First-principles data

LaPt2Au3 in Imm2 was studied in DFT-r2SCAN, where its EFG tensor eigenvalue V_zz for Pt equals -26.0 ×10²¹ V/m² and its EFG asymmetry (Pt) equals 0.04.

Within DFT-r2SCAN, NaAuO in I4/mmm is found to have an EFG tensor eigenvalue V_zz for Au of -36.5 ×10²¹ V/m² and an EFG asymmetry (Au) of 0.18.